[transition-state theory on optB88-vdW//r2SCAN+rVV10] amorphous SiO2 with 4.1 OH per nm², Mo(CO)6 adsorbed on a full inhibitor layer of pivalic acid (bound by tBuCOOH + OH* → C5H9O2* + H2O; 2.8 per nm²), 1.45 nm² cell, gas at 10 Pa (remark: not checked against measurements; one patch of a glass that a learned potential made; the slab has a lower form; with estimated vibrations): log10 of the equilibrium fractional coverage by the intact molecule at 250 °C, ignoring reactions = -6.2
[r2SCAN] Ti on Ta's site in amorphous Ta50N32O18, mean over sites (remark: not checked against measurements; a learned potential made the glass): E_sub with μ_Ti and μ_Ta set to the bulk elements = -1.24 eV
[r2SCAN] non-crystalline In–Ga–Zn oxide with [In]:[Ga]:[Zn] = 5:1:6, H that isn't a hydroxyl's at interstitial H (charge 0; with a neutral H atom or a hole on O) (remark: a learned potential made the glass; such forms are almost never the stable ones; most sites ionize in HSE06): average isotropic ¹H HFCC for 10 sites = 603 MHz, minimum isotropic ¹H hyperfine coupling constant over 10 sites = 308 MHz, isotropic ¹H HFCC (max. of 10 sites) = 897 MHz, variability (1 SD) of the Fermi contact term of the ¹H hyperfine interaction across 10 sites = 184 MHz
[rev-vdW-DF2] cyclo[C(CH2CH3)(SiI2)CHCHCHCH]/δ-Ni2Si(100), Ni-terminated (axes b < a < c) (remark: some starts fell apart, so it may be short-lived): max. Si-I bond length (adsorbate) = 2.77 angstrom
[PBEsol ΔSCF on HSE06 geometries] Si3N4/Al0.25Ga0.75N (polar faces), N atom (bonded to 1 H at 1.02 Å and 3 Si at 1.79 to 1.90 Å; 3.5 Å from the defect's centre; 3.2 Å into the amorphous Si3N4 from the interface at the metal face (0001) of Al0.25Ga0.75N) at an N vacancy (charge -1; 3.4 Å into the amorphous Si3N4 from the interface at the metal face (0001) of Al0.25Ga0.75N) in a stack (remark: atoms' shifts narrowly missed their lab check; one small model of the interface): N 1s binding energy shift with respect to the same atom without the defect = 1.60 eV, initial-state contribution to the N 1s core-level shift relative to the same atom without the defect = 1.78 eV, final-state contribution to the N 1s core-level shift relative to the same atom without the defect = -0.18 eV
[scalar-relativistic PBE0] isolated neutral He–Bi diatomic system, lowest-energy electronic solution found, vs. two non-interacting atoms (remark: not checked against measurements; lacks spin-orbit coupling, which matters here): potential energy of interaction with the atoms 1.2 Å apart = 13.03 eV, potential energy of interaction with the atoms 1.3 Å apart = 8.908 eV, potential energy of interaction with the atoms 1.4 Å apart = 6.249 eV, potential energy of interaction with the atoms 1.5 Å apart = 4.527 eV, potential energy of interaction with the atoms 1.6 Å apart = 3.410 eV, potential energy of interaction with the atoms 1.8 Å apart = 2.218 eV
[DD-PBE0 on HSE06 geometries] wurtzite GaN (space group P63mc), vacancy of Ga next to a vacancy of N, charge +1, spin 1/2, about C1 symmetry, nucleus: N with 3 Ga at 1.92 to 1.93 Å, with the most spin: a_iso(¹⁴N) = 34.2 MHz, axial part b of the ¹⁴N hyperfine interaction (A∥ = a_iso + 2b) = 37.1 MHz, ¹⁴N nuclear quadrupole coupling constant = 3.93 MHz, spin density integrated over the atom's Voronoi cell = 0.811 electrons
[ωB97M-V//ωB97X-D3(BJ)] gas-phase dissociative electron attachment e⁻ + SiI(OMe)3 → Si(OMe)3⁻ + I (remark: not checked against measurements): thermochemical threshold at 0 K = 2.09 eV